{"compound": "CoAlGe", "space_group": "P4/nmm, #129", "method": "DFT-PBEsol", "formation energy [eV per atom]": -0.38}
{"compound": "MgSiB₄", "space_group": "Pmmm, #47", "method": "RPA@r2SCAN", "energy relative to the P6/mmm order [meV/atom]": -9.208}
{"compound": "skippenite (Bi₂Se₂Te)", "system": "+3.6% uniaxial strain along [0001], other dimensions held", "method": "r2SCAN+D3(BJ)", "remark": "doubtful: two programs disagree under rev-vdW-DF2", "hole mass (harmonic mean over directions) [m_e]": 0.681}
{"compound": "BaSrScHfO6", "space_group": "F-43m", "method": "DFT-HSE06", "remark": "without LO-TO splitting", "highest zone-center phonon [cm⁻¹]": 787}
{"compound": "HgMgSeTe", "space_group": "Pmn21", "method": "DFT-r2SCAN", "hole mass (harmonic mean over directions) [m_e]": 0.432, "shear modulus (Hill average) [GPa]": 15.15, "Young's modulus (Hill average) [GPa]": 40.71, "Poisson's ratio (Hill average)": 0.343, "longitudinal speed of sound in a polycrystal [km/s]": 3.303}
{"compound": "ScAlPAs", "space_group": "Cm, #8", "method": "DFT-PBEsol", "remark": "doubtful: the gap is so narrow that the bands may be crossed or inverted", "theoretical smallest direct gap [eV]": 0.133}
{"compound": "CoPd₂PtS₆", "space_group": "R3̄, #148", "method": "DFT-r2SCAN", "formation energy [eV per atom]": -0.28}
{"compound": "Cu₂SO₃", "space_group": "P2₁/c, #14", "system": "+1.6% biaxial strain in the (010) plane", "method": "DFT-r2SCAN", "electron effective mass [electron masses]": 1.89}
{"compound": "CFN", "space_group": "Imm2, #44", "system": "at 3 GPa", "method": "rVV10", "volume [Å³ per atom]": 12.9}
{"compound": "Cd₃Mg₅Se₄Te₄", "space_group": "R3m, #160", "method": "PET-OMat-S (machine-learned potential)", "lowest optical phonon at the zone centre (negative if imaginary) [cm⁻¹]": 15.64}
{"compound": "TaW₂Ti₄Cu₂", "space_group": "C2/m, #12", "method": "DFT-r2SCAN", "density [g/cm³]": 10.30, "mean distance to the nearest neighbour [Å]": 2.651, "lattice constant a [Å]": 13.09, "lattice constant b [Å]": 4.283, "lattice constant c [Å]": 5.393, "β of the conventional cell [°]": 112.3}
{"compound": "Ba2PtF6", "space_group": "I4/mmm", "method": "DFT-PBEsol", "remark": "doubtful: a missing or small moment may come from starting with too little spin, or none", "density of states within about 0.2 eV of the Fermi level [states/eV per atom]": 0.116}
{"compound": "Co₂Ni₂Cu₃", "space_group": "Imm2, #44", "system": "-1.5% uniaxial strain along [001]", "method": "DFT-r2SCAN", "magnetic moment [μB per atom]": 0.71}
{"compound": "PdNiAu₆", "space_group": "I4/mmm, #139", "system": "+2% biaxial strain in the (001) plane", "method": "DFT-PBEsol", "density of states within about 0.2 eV of the Fermi level [states/eV per atom]": 0.453, "energy relative to the unstrained cell [meV/atom]": 1.804, "mean in-plane stress, positive in tension [GPa]": 0.882}
{"compound": "V7Cu", "space_group": "I4/mmm", "method": "LDA (VWN)", "density of states within about 0.2 eV of the Fermi level [states/eV per atom]": 1.218}
{"compound": "SnIrSSe₃", "space_group": "Pm, #6", "method": "r2SCAN+rVV10", "mean distance from the Ir site to its 6 nearest neighbours [Å]": 2.457}
{"compound": "AsS₂", "space_group": "C2/m, #12", "method": "TPSS", "electron effective mass [electron masses]": 0.37}
{"compound": "PtAg₂Sn₄", "space_group": "C2/m, #12", "method": "DFT-HSE06", "volume [Å³ per atom]": 22.5}
{"compound": "SnNb2O6", "space_group": "C2/c", "system": "+4.5% biaxial strain in the (001) plane", "method": "PBE0", "theoretical smallest direct gap [eV]": 3.560}
{"compound": "A15 V₃Ge", "system": "+1% uniaxial strain along [110]", "method": "DFT-PBEsol", "density of states within about 0.2 eV of the Fermi level [states/eV per atom]": 1.524, "energy relative to the unstrained cell [meV/atom]": 0.000, "uniaxial stress, positive in tension [GPa]": 1.095}
{"compound": "NbS2", "space_group": "P-6m2", "method": "SCAN+rVV10", "density of states within about 0.4 eV of the Fermi level [states/eV per atom]": 0.686}
{"compound": "Pd3Co5", "space_group": "Pmm2", "method": "DFT-PBEsol", "magnetic moment [μB per atom]": 1.25}
{"compound": "Ba₂PbWO₆", "space_group": "C2/m, #12", "method": "DFT-HSE06", "lattice constant a [Å]": 10.45, "lattice constant b [Å]": 6.047, "lattice constant c [Å]": 6.191, "density [g/cm³]": 7.847, "mean distance to the nearest neighbour [Å]": 2.130, "β of the conventional cell [°]": 124.5}
{"compound": "SrY₂S₃", "space_group": "P3̄m1, #164", "system": "P-3m1 order with 33% unlike pairs", "method": "DFT-r2SCAN", "density of states within about 0.4 eV of the Fermi level [states/eV per atom]": 0.323}